Computed values

At the PBEsol level, trigonal MgCdBe2S4 in P3m1 shows a CBM effective mass of 0.30 m_e.

According to r2SCAN, cubic MnNi15 in Pm-3m has a net spin moment of 0.8 μ_B/atom.

According to PBEsol, cubic DyLi2Pb in Fm-3m (on the lattice of DyPd2Pb) has a B0 of 45 GPa.

According to HSE06, triclinic Ag2CdZn3Ga2S8 in P1 (+3% uniaxial strain along [010]) has a calculated band gap of 2.6 eV.